The etch step CF3I(g) → CF3 (on 1 O) + I (on 3 In) (CF3I breaking its C-I bond) on bare (111) surface of cubic bixbyite In2O3 (1.78 nm² supercell) was studied in r2SCAN+rVV10 (remark: charges from the smooth valence density), where its total Bader charge of the atoms that came from the gas (at the transition state) equals -0.06 e and its total Bader charge of the atoms that came from the gas (with the products adsorbed) equals 0.03 e.
The etch step *NH + HCl(g) → Cl (on 1 Al) + *NH-H (HCl splitting its H-Cl bond) on AlN(10-10) surface with one terminal Al-F bond per top-layer Al and one terminal N-H bond per top-layer N (0.93 nm² supercell) was studied in r2SCAN+rVV10 (remark: the product has a lower form; charges from the smooth valence density), where its total Bader charge of the atoms that came from the gas (with the products adsorbed) equals -0.29 e.
The etch step (*O)2SiCl2 + Cl2(g) → (*O)SiCl3 + *OCl (Cl2 breaking the Si-O back bond; once the site has reacted with 1 HCl) on α-cristobalite SiO2(101) surface with a coverage of 4.9 Cl/nm² (1.63 nm² supercell) was studied in r2SCAN+rVV10 (remark: charges from the smooth valence density), where its total Bader charge of the atoms that came from the gas (with the products adsorbed) equals -0.51 e.
The etch step HCl(g) → Cl (on 2 Ga) + H (on 1 O) (HCl splitting its H-Cl bond, starting over Ga and O) on clean (010)-oriented β-Ga2O3 surface (1.37 nm² supercell) was studied in r2SCAN+rVV10 (remark: the surface is metastable, as it has a lower form; charges from the smooth valence density), where its total Bader charge of the atoms that came from the gas (with the products adsorbed) equals 0.13 e.